DFT results

r2SCAN run on BeSe (F-43m), under [111] uniaxial tensile stress finished: d_min(Be–Se) at peak stress (neighbor pairs of the unstrained lattice) = 2.23 Å, d_max(Be–Se) at peak stress over pairs that are neighbors at zero strain = 2.55 Å